According to r2SCAN+rVV10, BF3 adsorbed at a hydroxylated β-Ga2O3(010) surface with 5.8 singly coordinated and 5.8 bridging OH per nm² (coverage 0.73 per nm², intact) (remark: a bond of the surface opens) has a surface deformation energy of 1.40 eV, an adsorbate distortion energy of 2.25 eV, an interaction energy of the deformed adsorbate and surface of -5.32 eV, an Ec^nl contribution to E_ads of -0.29 eV, an adsorption-induced change in zero-point energy of 0.03 eV and a maximum harmonic frequency of the adsorbate of 1086 1/cm.

At the r2SCAN+rVV10 level, AlEt3 adsorbed on hydroxylated wurtzite ZnO(0001), with 5.6 bridging OH per nm² (coverage 0.92 per nm², intact) (remark: the slab has an unscreened polarization field; at best metastable, as a reacted form is lower in r2SCAN+rVV10; a bond of the surface opens) shows a surface deformation energy of 0.90 eV, an adsorbate distortion energy of 0.78 eV, an interaction energy of the deformed adsorbate and surface of -4.41 eV and an Ec^nl contribution to E_ads of -0.57 eV.

At the r2SCAN+rVV10 level, HBr bound to hydroxylated monoclinic ZrO2(001), areal density of bridging OH 7.5/nm² (coverage 0.93 per nm², intact) (remark: at best metastable, as a reacted form is lower in r2SCAN+rVV10) shows a surface deformation energy of 0.10 eV, an adsorbate distortion energy of 0.03 eV, an interaction energy of the deformed adsorbate and surface of -0.54 eV, an Ec^nl contribution to E_ads of -0.15 eV, an adsorption-induced change in zero-point energy of 0.05 eV and a maximum harmonic frequency of the adsorbate of 1996 1/cm.

At the r2SCAN+rVV10 level, InMe3 adsorbed on AlN(10-10), with one F on each top Al and one H on each top N (coverage 1.08 per nm², intact) shows a surface deformation energy of 0.04 eV, an adsorbate distortion energy of 0.05 eV, an interaction energy of the deformed adsorbate and surface of -0.89 eV and an Ec^nl contribution to E_ads of -0.36 eV.

At the r2SCAN+rVV10 level, W(NtBu)2(NMe2)2 adsorbed on a free monolayer of WS2 (coverage 0.72 per nm², intact) shows a surface deformation energy of 0.00 eV, an adsorbate distortion energy of 0.01 eV, an interaction energy of the deformed adsorbate and surface of -0.82 eV and an Ec^nl contribution to E_ads of -0.72 eV.

At the r2SCAN+rVV10 level, ZnEt2 adsorbed on bare WC(0001), ending in W (coverage 1.14 per nm², intact) (remark: at best metastable, as a reacted form is lower in r2SCAN+rVV10) shows a surface deformation energy of 0.12 eV, an adsorbate distortion energy of 0.49 eV, an interaction energy of the deformed adsorbate and surface of -2.52 eV and an Ec^nl contribution to E_ads of -0.64 eV.

According to r2SCAN+rVV10, MoCl5 on the clean Ti-terminated TiN(111) surface (coverage 1.08 per nm², intact) (remark: may include a change of the slab's magnetic state; the slab's magnetism is unchecked; the slab's magnetism is probably much exaggerated; at best metastable, as a reacted form is lower in r2SCAN+rVV10) has a surface deformation energy of 0.27 eV, an adsorbate distortion energy of 2.36 eV, an interaction energy of the deformed adsorbate and surface of -11.77 eV, an Ec^nl contribution to E_ads of -0.80 eV, an adsorption-induced change in zero-point energy of 0.02 eV and a maximum harmonic frequency of the adsorbate of 356 1/cm.

According to r2SCAN+rVV10, AsH3 on fluorinated m-HfO2(001) (7.6 bridging F/nm²) (coverage 0.95 per nm², intact) (remark: one of several forms of this termination; the surface is metastable, as it has a lower form) has a surface deformation energy of 0.13 eV, an adsorbate distortion energy of 0.06 eV, an interaction energy of the deformed adsorbate and surface of -0.93 eV, an Ec^nl contribution to E_ads of -0.21 eV, an adsorption-induced change in zero-point energy of 0.07 eV and a maximum harmonic frequency of the adsorbate of 2277 1/cm.